Calculated properties

1. DyBiBr$_6$ (C2): r²SCAN+rVV10 m$_h$ at 4° to the (100) plane normal 1.3 m_e, valence-band hole effective mass at an angle of 4° to c 2.4 m_e, m$_h$* (∥ b) 2.9 m_e
2. C$_{24}$H$_{16}$Cd$_2$N$_{18}$ (P-1): HSE06 hybrid DFT computed energy gap 2.70 eV
3. WCo5Al4 (P4/mmm): r2SCAN meta-GGA paramagnetic Curie temperature θ$_p$ -388 K
4. Ba$_3$Sb (Pnma): r²SCAN+rVV10 electric field gradient V$_{zz}$ at Sb -6.44 ×10²¹ V/m², (V$_{xx}$ − V$_{yy}$)/V$_{zz}$ at the Sb site 0.82, size of the Sb NMR quadrupolar coupling C$_Q$ 84.5 MHz, maximum antimony nuclear quadrupole resonance (NQR) frequency 23.0 MHz
5. dibarium ferrite (Ba$_2$Fe$_2$O$_5$) (P4/mmm): r²SCAN+U average Ba Bader charge 1.55 e, average Fe Bader charge 1.78 e, average O Bader charge -1.33 e
6. BaCa$_2$Zn$_6$ (P6/mmm): r2SCAN meta-GGA maximum ρλ over the transport axes 15.1 ×10⁻¹⁶ Ω m²
7. CsRb$_2$PuCl$_5$ (Immm): r²SCAN+U saturation magnetic polarisation J$_s$ 0.21 T
8. BaLaFeO$_4$ (Pnma): r²SCAN+U m$_h$* (∥ b) 2.1 m_e, hole effective mass along a 2.7 m_e, effective hole mass along the crystallographic c axis 39 m_e